HSE06 on r²SCAN+rVV10 geometries run on polar orthorhombic (Pca21) Hf0.5Zr0.5O2 with Al on 12.5% of the cation sites, Ti on 6.25% of the cation sites and compensating vacancies on 3.12% of the O sites, stress-free, one quasi-random Hf13Zr13Al4Ti2O62 cell, lowest unconstrained path found for polarization reversal in 32 formula units (remark: a more distorted form of the stress-free polar phase is lower) finished: theoretical electronic band gap (at the transition state) = 4.38 eV
DFT (LDA) run on gallium-doped AlN, hexagonal BN-like polymorph with planarity enforced, 16.7% cation-site doping, unstressed, disorder represented by a single Al40Ga8N48 quasirandom cell (remark: the same calculation in HSE06 missed its lab check) finished: theoretical electronic band gap (counting any defect levels) = 3.15 eV